Crystal & Space group & System & Method & Remark & Result \\
\hline
rhombohedral Mg2CrV3O8 & No. 148 & at 300 K & r2SCAN+U & - & phonon thermal conductivity (κph) 32 W/m-K; κL (isotopically pure) 33 W/m-K; lattice thermal conductivity at a grain size of 100 nm 14 W/m-K; lattice component of thermal diffusivity 11 mm²/s; constant-volume volumetric heat capacity ρc_v 2.85 MJ/(m³ K); anharmonic phonon linewidth as a percentage of phonon frequency (weighted by heat capacity) 0.73 \\
orthorhombic Rb2Pt(CN)4 & No. 74 & - & r2SCAN & without LO-TO splitting & ω_max(Γ) 2220 1/cm \\